monoclinic SnGe2I6 (C2/m, monoclinic) / r2SCAN+rVV10 / layer ionisation energy: 5.81 eV / layer electron affinity: 3.67 eV / layer thickness between outermost nuclei: 3.73 Å / layer strain when freed: 0.0 % / layer spacing in the crystal: 7.02 Å / shortest contact between layers: 4.05 Å
monoclinic Cu2ZrTe3 (P2_1/m, monoclinic) / r2SCAN+rVV10 / layer ionisation energy: 4.49 eV / layer electron affinity: 4.37 eV / layer thickness between outermost nuclei: 3.79 Å / layer spacing in the crystal: 6.87 Å / shortest contact between layers: 3.99 Å
trigonal Na2SnBr6 (P-31m, trigonal) / r2SCAN+rVV10 / layer ionisation energy: 7.74 eV / layer electron affinity: 4.96 eV / layer thickness between outermost nuclei: 3.08 Å / layer strain when freed: 0.4 % / layer spacing in the crystal: 6.40 Å / shortest contact between layers: 3.95 Å
Ge2IBr3 (C2/m) / r2SCAN+rVV10 / layer ionisation energy: 6.39 eV / layer electron affinity: 3.90 eV / layer thickness between outermost nuclei: 3.99 Å / layer spacing in the crystal: 6.53 Å / shortest contact between layers: 3.97 Å
rhombohedral CaSn2N2 (R-3m, rhombohedral) / r2SCAN+rVV10 / layer ionisation energy: 5.92 eV / layer electron affinity: 3.75 eV / layer thickness between outermost nuclei: 5.54 Å / layer strain when freed: -0.2 % / layer spacing in the crystal: 9.43 Å / shortest contact between layers: 4.35 Å
rhombohedral PtS2 (R-3m, rhombohedral) / r2SCAN+rVV10 / layer ionisation energy: 6.68 eV / layer electron affinity: 4.62 eV / layer thickness between outermost nuclei: 2.49 Å / layer strain when freed: -0.2 % / layer spacing in the crystal: 5.52 Å / shortest contact between layers: 3.66 Å
monoclinic SnTeS4 (P2/m, monoclinic) / r2SCAN+rVV10 / layer ionisation energy: 6.12 eV / layer electron affinity: 5.11 eV / layer thickness between outermost nuclei: 3.05 Å / layer spacing in the crystal: 5.95 Å / shortest contact between layers: 3.61 Å
rhombohedral MgTe (R-3m, rhombohedral) / r2SCAN+rVV10 / layer ionisation energy: 6.28 eV / layer electron affinity: 2.84 eV / layer thickness between outermost nuclei: 3.67 Å / layer strain when freed: 0.0 % / layer spacing in the crystal: 7.89 Å / shortest contact between layers: 4.22 Å